Computed values

a-InGaZnO₄ (low density, 5.53 g/cc), In atom (bonded to 5 O; to 6 O without the defect; 2.42 Å from the defect) at an O vacancy (charge 0; the missing O was bonded to 1 In, 2 Ga and 1 Zn; nearest metals Zn at 1.5 Å, Ga at 1.7 Å, Ga at 2.3 Å, In at 2.4 Å and Ga at 3.7 Å) | LAK on r²SCAN geometries (remark: such values missed their lab check, which had only other elements; a learned potential made the glass) | quadrupole coupling C_Q of ¹¹⁵In: -238 MHz